DFT results

r2SCAN+SOC run on MgTiRh4Zn2 (space group P4/mmm), Al_Zn (site 1 of 2), 1 in 8 finished: density of states within about 0.4 eV of the Fermi level = 0.348 states/eV per atom
DFT-PBEsol run on NiAlS2 (space group I-42d), neutral Al_Ni, 32-atom cell finished: density of states within about 0.4 eV of the Fermi level = 0.504 states/eV per atom, spin polarisation near the Fermi level = -49.85 %, net spin moment of the cell = 4.958 μB, largest spin moment on one atom = 0.701 μB
DFT-r2SCAN run on Nb3B2 (space group P4/mbm), Fe_Nb (12-fold site), 1 in 18 finished: density of states within about 0.4 eV of the Fermi level = 0.318 states/eV per atom, spin polarisation near the Fermi level = 5.06 %, net spin moment of the cell = 2.482 μB, largest spin moment on one atom = 2.617 μB
TM run on MgAg2Sn (space group P4/mmm), Pb_Sn, 1 in 8 finished: density of states within about 0.4 eV of the Fermi level = 0.300 states/eV per atom
revTPSS run on CaPtSb (space group Pnma), As substituting for Sb, 25% As finished: density of states within about 0.4 eV of the Fermi level = 0.405 states/eV per atom
vdW-DF3-opt1 run on La2Ru2CGe2 (space group C2/m), P_C, 1 in 4 finished: density of states within about 0.4 eV of the Fermi level = 0.534 states/eV per atom
DFT-PBEsol run on LaPdAgSn2 (space group P4/nmm), neutral H interstitial, 30-atom cell finished: density of states within about 0.4 eV of the Fermi level = 0.408 states/eV per atom
MGGAC run on Sc3SiC (space group Pm-3m), In_Si, 12.5% In finished: density of states within about 0.4 eV of the Fermi level = 0.392 states/eV per atom
r2SCAN+SOC run on WPt9In2 (space group P4/mmm), neutral Pt vacancy (site 2 of 4), 24-atom cell finished: density of states within about 0.4 eV of the Fermi level = 0.475 states/eV per atom
DFT-PBEsol run on HfPtPd2 (space group Cmcm), neutral Pd vacancy, 32-atom cell finished: density of states within about 0.4 eV of the Fermi level = 0.294 states/eV per atom
DFT-r2SCAN run on Li2UN2 (space group P-3m1), neutral Li_U, 30-atom cell finished: density of states within about 0.4 eV of the Fermi level = 0.284 states/eV per atom, spin polarisation near the Fermi level = 98.96 %, net spin moment of the cell = 7 μB, largest spin moment on one atom = 1.856 μB
vdW-DF2 run on HfNb4MoN6 (space group R3), C substituting for N (site 1 of 2), 16.7% C finished: density of states within about 0.4 eV of the Fermi level = 0.295 states/eV per atom
DFT-HSE06 run on CuAu-I-type PtMn, vanadium dopant on a platinum site, 1 in 16 finished: density of states within about 0.4 eV of the Fermi level = 0.294 states/eV per atom, spin polarisation near the Fermi level = 5.08 %, net spin moment of the cell = 3.23 μB, largest spin moment on one atom = 4.255 μB
DFT-r2SCAN run on Ir2Zn2Ga (space group P4/mbm), neutral Ir_Ga, 30-atom cell finished: density of states within about 0.4 eV of the Fermi level = 0.311 states/eV per atom
AM05 run on InCoTiSe3 (space group P2_1/m) finished: density of states within about 0.4 eV of the Fermi level = 0.545 states/eV per atom, spin polarisation near the Fermi level = -22.57 %, largest spin moment on one atom = 0.934 μB
DFT-r2SCAN run on Sn3Si4C3 (space group P1), Ge_C (site 3 of 3), 1 in 9 finished: density of states within about 0.4 eV of the Fermi level = 0.138 states/eV per atom